According to DFT-PBEsol, the (0001) surface of CrPd₃Cu₃ [P6₃/m, hexagonal] (film 6.6 angstroms in thickness) (remark: not the ground state) has a vacuum work function of 5.03 eV.
According to DFT-HSE06, the (10-10) surface of Mg2Ga [R32] (9.2 Å film) has a vacuum work function of 3.46 eV.
At the r²SCAN+SOC level, the (001) surface of Zr₃Au₂Zn₄ [C2/m, monoclinic] (film 14.0 angstroms in thickness) shows a vacuum work function of 4.21 eV.
According to DFT-HSE06, the (110) surface of ScIrGa₂ [Cmcm, orthorhombic] (film 7.7 angstroms in thickness) has a vacuum work function of 3.53 eV.